Computed values

compound; space group; system; functional; remark; result
CuNO3; R-3c; -; vdW-DF2; -; B_0 61 GPa
TiPtSSe3; Pm, No. 6; +0.75% equibiaxial strain in (100); r2SCAN+D3(BJ); -; lowest Γ-point phonon frequency excluding acoustic modes (imaginary reported as negative) 90.99 cm⁻¹
In2Al5P7; R3m; -; GGA-PBEsol; -; "v_t (polycrystal) 3.596 km s⁻¹; θ_D from the mean sound velocity 427.2 K"
Mo2SSe2Te; R3m, No. 160; +1.2% equibiaxial strain in (0001); r2SCAN+D3(BJ)-ATM; -; V/N 21 Å^3/atom
AlTe (aluminum monotelluride); P-3m1, No. 164; -; HSE06+D3; -; V/N 32 Å^3/atom
Ag3VTe4; P-43m, No. 215; -; HSE; doubtful: it includes the strain energy of another functional's geometry; heat of formation -0.3 eV atom⁻¹
NbZr3; Pmm2, No. 25; with the lattice vectors of HfZr3; sX-LDA; -; "D(E) averaged from about 0.2 eV below to about 0.2 eV above E_F 1.301 states/eV per atom; ⟨v_F⟩ 3.745 10⁵ m/s"
CdZn3S2Se2; Amm2, No. 38; -; LDA; -; lowest Γ-point phonon frequency excluding acoustic modes (imaginary reported as negative) 41.61 cm⁻¹
VMoNbS6; Cm, No. 8; -2% equibiaxial strain in (001); r2SCAN+D3(BJ); -; V/N 17 Å^3/atom
Tl4SbBi3; P-43m, No. 215; with the lattice vectors of In4SbBi3; WC; -; calculated bandgap 0.0 eV
RbO2Cl; C2/c, No. 15; -; GGA-PBEsol; -; "lowest Γ-point phonon frequency excluding acoustic modes (imaginary reported as negative) 19.88 cm⁻¹; ε_∞ (isotropic average) 2.266; static refractive index n(0) averaged over directions 1.505"
CoIr7; Fm-3m, No. 225; -; PET-OMat-S (machine-learned potential); -; lowest Γ-point phonon frequency excluding acoustic modes (imaginary reported as negative) 84.71 cm⁻¹
GaAlAsSb; Pmc21, No. 26; +0.5% equibiaxial strain in (100); HSE; -; calculated bandgap 0.8 eV
AgIn2Sn; P4mm; -; GGA-PBEsol; without LO-TO splitting; top zone-centre optical mode 118 cm⁻¹
In3GaAl3As7; R3m, No. 160; -; r²SCAN; without LO-TO splitting; top zone-centre optical mode 379 cm⁻¹
alpha-TiCr2; -; -; GGA-PBEsol; -; D(E) averaged from about 0.4 eV below to about 0.4 eV above E_F 0.653 states/eV per atom